{"compound": "ThMnCu4", "space_group": "F-43m", "method": "r²SCAN", "K0 [GPa]": 113}
{"compound": "Ag3Al5S9", "space_group": "C2", "method": "r2SCAN+rVV10", "theoretical density [g/cm3]": 3.46, "E_hull (compound itself excluded from the hull) [meV atom⁻¹]": 58, "cohesive energy Ec [eV atom⁻¹]": 4.24}